First-principles data

Crystal; Symmetry; System; Method; ΔE_sub [eV]
S₃Sn₂Te; No. 46; substitutional aluminum on the tin site (Al_Sn) (next to 4 S and 2 Te), 1 out of 8; DFT (PBE); -1.19